First-principles data

SrNb2O6 in P-31m was studied in r²SCAN, where its nearest-neighbour bond length d(Nb–O) equals 1.99 angstrom and its nearest-neighbour bond length d(Sr–O) equals 2.55 angstrom.
S1 Zn1 in P3m1, #156 was studied in r²SCAN, where its nearest-neighbour bond length d(Zn–S) equals 2.33 angstrom.
Within r²SCAN+U, Cs3MnO3 in P-1 is found to have a per-axis rms displacement of Cs atoms from equilibrium at 0 K of 0.047 angstrom, a per-axis rms displacement of Mn atoms from equilibrium at 0 K of 0.045 angstrom and a per-axis rms displacement of O atoms from equilibrium at 0 K of 0.071 angstrom.
As2 F12 Mg1 in P-1, #2 was studied in r²SCAN+rVV10 and r²SCAN, where its Fröhlich polaron constant α of conduction electrons equals 3.41, its polaronic binding energy of a conduction electron equals 224 meV, its electron polaron effective mass equals 1.9 m_e and its average LO phonon energy equals 62 meV.
Within r²SCAN, Au2 Ba1 O16 S4 in C2/m, #12 is found to have a total (electronic + ionic) dielectric constant of 6.
Electron carriers in double perovskite Ba2DySbO6 was studied in HSE, where its (S²σ/τ)_max at T = 300 K equals 5.7 ×10¹⁰ W/(m K² s), its (S²σ/τ)_max at T = 600 K equals 20 ×10¹⁰ W/(m K² s) and its (S²σ/τ)_max at T = 900 K equals 41 ×10¹⁰ W/(m K² s).
Within r²SCAN, SrMnRhO6 in P312 (at 300 K) is found to have an a-axis κph within one 100 nm crystallite of 6.1 W/m·K, a b-axis lattice thermal conductivity of a single 100 nm grain of 6.1 W/m·K and a grain-interior phonon thermal conductivity parallel to c at 100 nm grain size of 2.7 W/m·K.
N1 O2 Tl1 in P3_121, #152 was studied in r²SCAN, where its powder SHG coefficient equals 0.86 pm/V, its largest nonlinear optical coefficient d with fundamental and second harmonic polarised in the same direction equals 1.25 pm/V and its Miller δ equals 0.029 pm/V.
Al2 O10 Rb2 Si3 in Fdd2, #43 was studied in r²SCAN, where its frequency of the most intense Raman mode equals 532 cm-1, its percentage contribution of the strongest mode to the total integrated Raman intensity equals 17, its absolute Raman scattering efficiency of the strongest line equals 12 ×10⁻⁹ per cm per sr, its Raman efficiency (total) equals 70 ×10⁻⁹ per cm per sr and its average electronic permittivity εel equals 2.31.
Within r²SCAN+rVV10, P2 S8 Sr1 Th1 in P4_2/mbc, #135 (temp. 600 K) is found to have a phonon frequency at which cumulative κ_lat reaches 50% of the total of 29 cm-1 and a phonon frequency at which cumulative κ_lat reaches 90% of the total of 62 cm-1.
Within HSE06 + SOC, Ag2 Cd1 S4 Sn1 in Pc, #7 is found to have a Seebeck coefficient α (undoped, direction of maximum σ, T = 900 K) of -674 uV/K, a Seebeck coefficient S of the undoped material at 900 K along the axis of second-highest conductivity of -679 uV/K and a S (undoped, third-best conducting axis, 900 K) of -674 uV/K.
Ni1 Si3 Sr1 in I4mm, #107 was studied in r²SCAN, where its per-axis rms displacement of Sr atoms from equilibrium at 0 K equals 0.039 angstrom, its per-axis rms displacement of Ni atoms from equilibrium at 0 K equals 0.040 angstrom and its per-axis rms displacement of Si atoms from equilibrium at 0 K equals 0.052 angstrom.